{"compound": "K2BeGeTe4", "space_group": "I-4", "method": "DFT-PBEsol", "wavenumber of the lowest-lying optical phonon at the Brillouin zone centre (negative if imaginary) [cm-1]": 33.68, "average high-frequency dielectric constant": 7.902, "long-wavelength refractive index n_∞ averaged over polarisation directions": 2.811}
{"compound": "Zr2RuAl3", "space_group": "R-3m", "method": "N12", "wavenumber of the lowest-lying optical phonon at the Brillouin zone centre (negative if imaginary) [cm-1]": 72.93}
{"compound": "delafossite silver indium oxide", "space_group": "R-3m", "system": "ε_[11-20] = -1%, uniaxial", "method": "PET-OMat-S+D3(BJ) (machine-learned potential)", "wavenumber of the lowest-lying optical phonon at the Brillouin zone centre (negative if imaginary) [cm-1]": 77.05}
{"compound": "CaRu2GeAs", "space_group": "I4mm", "system": "+1% biaxial strain in the (100) plane", "method": "PET-OMat-S (machine-learned potential)", "wavenumber of the lowest-lying optical phonon at the Brillouin zone centre (negative if imaginary) [cm-1]": 128.2}
{"compound": "ε-dititanium nitride", "system": "-1% equibiaxial strain in (110)", "method": "DFT-r2SCAN", "wavenumber of the lowest-lying optical phonon at the Brillouin zone centre (negative if imaginary) [cm-1]": 73.16}
{"compound": "MgCdSTe", "space_group": "P3m1", "system": "-0.5% uniaxial strain along [0001]", "method": "HSEsol", "wavenumber of the lowest-lying optical phonon at the Brillouin zone centre (negative if imaginary) [cm-1]": 39.80}
{"compound": "TiRu2IrAl2", "space_group": "Cmmm", "method": "PET-OMat-S (machine-learned potential)", "wavenumber of the lowest-lying optical phonon at the Brillouin zone centre (negative if imaginary) [cm-1]": 118.2}
{"compound": "Sc2ZrGaC", "space_group": "P4/mmm", "system": "in the Sc2TiGaC lattice", "method": "PET-OMat-S (machine-learned potential)", "wavenumber of the lowest-lying optical phonon at the Brillouin zone centre (negative if imaginary) [cm-1]": 135.6}